DFT results

[DFT-PBEsol] VFeAu [P4/nmm]: net magnetization = 0.00 Bohr magnetons per atom
[DFT-r2SCAN] Sc3O4 [P-3, No. 147] (remark: the magnetic order is undecided): net magnetization = 0.04 Bohr magnetons per atom